Computed values

Task: estimate the DD-PBE0 on r²SCAN geometries result for an additional rhodium atom in the amorphous Na$_2$Si$_2$O$_5$ matrix (net charge +3, Fermi energy at midgap, cell average over ground-state sites) (remark: not checked against measurements; a learned potential made the glass).
Answer: E$_{sol}$ (ref. free Rh atom) -1.07 eV

Q: What does optB88-vdW//rev-vdW-DF2 give for cyclo[CCH$_2$CH$_2$CHCHCH$_2$CHCH](ads) on Rh(100) (remark: the same calculation in rev-vdW-DF2 missed its lab check)?
A: The energy of formation from CH$_4$(g) and H$_2$(g) is 6.06 eV.

Q: What does PBEsol give for a periodically ordered alloy containing 1 Sb_Cu per 16 Cu lattice sites in Cu (Fm-3m) (neutral Cu$_{15}$Sb cell of space group Im-3m, uniaxial tension along [110], other stress components relaxed)?
A: The true stress in tension at 1% strain is 1.19 GPa, the true stress in tension at 2.5% strain is 2.59 GPa, the true stress in tension at 5% strain is 3.87 GPa, the true stress in tension at 6.2% strain is 4.15 GPa, the true stress in tension at 7.5% strain is 4.18 GPa and the true stress in tension at 8.8% strain is 4.04 GPa.

Task: estimate the r²SCAN-D4//ωB97X-D3(BJ) result for the gas-phase dissociative electron attachment e⁻ + SePhCl → SePh⁻ + Cl (remark: not checked against measurements).
Answer: 0 K thermochemical limit for the reaction 0.26 eV